DFT results

Ni3Ag3GaBi (space group Pmm2), under 5 GPa | DFT-PBE | V/N: 16.1 Å³/atom
Hf3SiO8 (space group Immm) | revPBE | hole effective mass (harmonic mean over directions): 1.776 mₑ
GeSiO4 (space group P2_1/c), ε_[001] = -1.5%, uniaxial | DFT-PBEsol | hole effective mass (harmonic mean over directions): 1.282 mₑ | strain energy per atom: 2.049 meV atom⁻¹ | uniaxial stress (tension positive): -4.766 GPa
K2MgHfO4 (space group C2/m), +1% uniaxial strain along [001] | DFT-PBE | V/N: 14.1 Å³/atom